DFT results

At the hybrid DFT (HSE06) level, Li4Nb3Mn3Te2O16 [Cm, monoclinic] (uniaxial strain ε = +2.4% along [010]) (remark: not the ground state) shows a highest spin magnetic moment among all atomic sites of 4.153 Bohr magnetons.

According to HSE06@PBE, a 2D sheet of Sb4Se3Te3 (uniaxial strain of +2.25% parallel to the shortest primitive vector) has a calculated lowest direct bandgap of 1.177 eV.